Cleavage along a (111) plane doped with Ru at Cu sites in cubic Cu (space group Fm-3m, no. 225) (Γ_Ru = 6.03 nm⁻² (1 per 3 primitive 2D cells), cell charge q = 0, cleaved between atomic planes spaced by 2.06 Å) was studied in r²SCAN+rVV10 on r²SCAN geometries (remark: the same calculation in r2SCAN missed its lab check), where its change in relaxed work of separation per Ru atom (bulk-to-surface segregation energy, negative if embrittling) equals 0.17 eV and its change in relaxed work of separation ΔW_sep/W_sep,0 relative to the pure crystal equals 4.4 %.